DFT-r2SCAN run on zirconium oxide (C2/m) finished: distance to the convex hull = 91 meV per atom, atomisation energy per atom = 7.44 eV per atom, density ρ = 4.59 g/cm^3; vs experiment: ZrO2 (monoclinic, P21/c): cohesive energy 7.562 eV per atom (0 K), density 5.83 g/cm³ (theoretical (fully dense))
DFT-r2SCAN run on Ba₂SrBiO₆ (R-3) finished: absolute value of the nuclear quadrupole coupling constant of strontium = 27.6 MHz, Sr NQR frequency ν_NQR (highest line) = 4.59 MHz, principal EFG component V_zz at the Bi site = 0.28 ×10²¹ V/m², EFG asymmetry parameter η at the Bi site = 0.00, absolute value of the nuclear quadrupole coupling constant of bismuth = 2.84 MHz, Bi NQR frequency ν_NQR (highest line) = 0.473 MHz